Q: What does DFT-r2SCAN give for the (10$\bar{1}$) facet of wollastonite (calcium metasilicate) (space group P$\bar{1}$)?
A: The surface energy is 0.89 J/m².

Task: estimate the DFT-PBEsol result for tetragonal SrAl$_{3}$Si (space group P4/nmm).
Answer: bulk modulus 59 GPa

Task: estimate the DFT-r2SCAN result for 6H hexagonal perovskite barium germanate(11$\bar{2}$2).
Answer: ionization energy 5.47 eV

Task: estimate the r2SCAN+rVV10 result for tetragonal Ta$_{2}$ReP (space group I$\bar{4}$2m).
Answer: magnetic moment 0.00 μB per atom

Task: estimate the r2SCAN+rVV10 result for monoclinic CsAg$_{2}$I$_{3}$ (space group P2$_{1}$).
Answer: shear modulus 7 GPa and Young's modulus 18 GPa

Task: estimate the r2SCAN+rVV10 result for trigonal Zr$_{3}$B$_{4}$Bi$_{2}$ (space group P$\bar{3}$m1).
Answer: magnetic moment 0.00 μB per atom

Task: estimate the DFT-r2SCAN result for triclinic Ti$_{29}$N$_{31}$ (space group P$\bar{1}$).
Answer: energy above competing phases -6 meV/atom, cohesive energy 6.65 eV/atom and states at Fermi level 0.30 per eV per atom

Task: estimate the DFT-r2SCAN result for tetragonal HoRh$_{2}$P$_{2}$ (space group I4/mmm).
Answer: density 9.40 g/cm³, energy above competing phases 61 meV/atom and states at Fermi level 0.41 per eV per atom